Calculations on Be2SnPbSb4 [I-4] with PET-OMAD-S (machine-learned potential) yield an incompressibility of 49 GPa. Calculations on Ti4Ta3CrN6 [C2/m] with PET-OMat-S (machine-learned potential) yield an incompressibility of 235 GPa. Calculations on wurtzite HgSe with PET-OMAD-S+D3(BJ) (machine-learned potential) yield an incompressibility of 55 GPa. As measured, HgSe (zincblende, F-43m) has a bulk modulus of 50 GPa. Calculations on AgAl4Mg2Pd3 [P1] with MACE-MPA-0 (machine-learned potential) yield an incompressibility of 78 GPa.